Simulation summary

compound; symmetry; theory; ε″ (interband, 3 eV); ε″ (interband, 5 eV)
intermetallic BaRhPdSn2; I-4m2; r2SCAN; 7.7; 6.2
Y2MnCoSi2 (yttrium manganese cobalt silicide); P-4m2; r2SCAN; 12; 7.8